Simulation summary

crystal	space group	system	theory	remark	smallest-magnitude principal value of the ¹⁷O hyperfine tensor [MHz]	¹⁷O A-tensor eigenvalue of intermediate magnitude [MHz]	¹⁷O principal hyperfine coupling constant (largest in magnitude) [MHz]	core contribution to the ¹⁷O Fermi contact term [MHz]
MgO	-	N–B complex (N_O–B_Mg), charge +1, spin 1/2, about Cs symmetry, nucleus: O with 6 Mg at 2.08 to 2.18 Å, 2.93 Å from the atom with the most spin, mean of 2 alike	HSE06	this charge is never the stable one	-0.05	-0.07	-23.6	6.43
α-Al2O3	-	Mo at an interstitial site (Mo_i), charge +2, spin 1, about S6 symmetry, nucleus: O with 4 Al at 1.81 to 1.98 Å, 4.47 Å from the atom with the most spin, mean of 6 alike	HSE06	-	-0.08	-0.10	-0.58	0.04
HfZrO4	Pc, monoclinic	O–W complex (O_i–W_Hf), polar orthorhombic phase, Hf and Zr in alternate (001) planes, charge +1, spin 1/2, about C1 symmetry, nucleus: O with 1 Hf at 1.97 Å and 2 Zr at 2.01 to 2.08 Å, 2.48 Å from the atom with the most spin	HSE06	this charge is never the stable one	-0.34	-0.50	-7.62	1.71
rutile (TiO2)	-	substitutional Hg impurity at the Ti site (Hg_Ti), charge -1, spin 1/2, about Ci symmetry, nucleus: O with 3 Ti at 1.93 to 1.99 Å, 4.59 Å from the atom with the most spin, mean of 4 alike	HSE06	this charge is never the stable one	0.08	0.19	-6.13	1.74